compound; space group; functional; remark; energy of mixing ΔE_mix (reference states: BaSiF6 and BaSiCl6, both in space group Fm-3m) [meV atom⁻¹]
tetragonal BaSiCl4F2; I4/mmm, #139; LDA; doubtful: the cell and its end members may not have kept one structure; -10.16